When tetragonal ordered CdSe0.5Te0.5 (No. 115) is calculated with PET-OMat-S (machine-learned potential), the elastic stiffness c44 is 19.71 GPa, the ν (Hill average) is 0.340, the aggregate compressional wave velocity V_P is 3.285 km s⁻¹, the isotropic aggregate V_S is 1.618 km s⁻¹ and the Debye characteristic temperature from elastic data is 168.5 K.
When TaNbBi2 (Pc) is calculated with DFT-PBEsol, the average Bi-site bond length (6 nearest neighbors) is 2.856 angstrom.
Experimentally, unstrained Fe (Im-3m) has an ordered moment of 2.2 μB (for Fe, polarized neutron diffraction). When bcc elemental iron (No. 229) (under uniaxial strain of +0.75% in the [110] direction) is calculated with DFT (LDA), the N(E_F) is 1.016 states/eV per atom, the average band velocity magnitude at E_F is 4.246 10⁵ m/s, the spin polarization P close to the Fermi level is 33.38 %, the largest local spin magnetic moment μ_spin is 1.925 μB and the axial stress under uniaxial loading (tensile positive) is 2.241 GPa.
We ran DFT (r2SCAN) on orthorhombic Al7Cu4Ru (No. 47) and found that its computed electronic band gap is 0.00 eV.